Computed values

When InNbP2O8 (space group #12) (at a pressure of 3 GPa) is calculated with DFT-PBEsol (remark: doubtful: the result may have an error that comes from the set-up or the analysis), the reflectance at 589 nm is 11.19 %, the refractive index n (λ = 589 nm) is 1.862 and the Im(ñ) at 589 nm is 0.443.

We ran DFT-r2SCAN on NbVN2 (space group #43) and found that its theoretical VBM–CBM gap is 0.00 eV.